Simulation summary

Crystal; Symmetry; Method; Bulk modulus B_0 [GPa]; lab value
rock-salt CdTe; -; GGA-PBEsol; 57; bulk modulus = 68.7 GPa (6-coordinate, high-pressure phase)
wurtzite AlN; P6₃mc; MEAM (force field); 236; bulk modulus = 202 GPa (wurtzite)